Calculated properties

crystal & case & functional & forming-bond distance r(H–H) [Å] & MBO of the forming H–H bond \\
\hline
transition state of the gas-phase protolysis TaH2Cp2F + HF → TaHCp2F2 + H2 & on the singlet surface & ωB97X-D3(BJ) & 0.91 & 0.52 \\
transition state for the gas-phase protolysis reaction SiH$_2$Cl$_2$ + CH$_3$CH$_2$OH → SiHCl$_2$OCH$_2$CH$_3$ + H$_2$ & on the singlet surface & ωB97X-D3(BJ) & 1.14 & 0.35 \\